Computed values

formula	case	theory	Y-N distance [Å]	Y-O distance (center to ligand) [Å]	N-Y-O angle [degrees]	O-Y-O angle [degrees]
gaseous Y(NH2)(OiPr)2	name: amidodiisopropoxoyttrium	ωB97X-D3(BJ)	2.163	2.036	118	125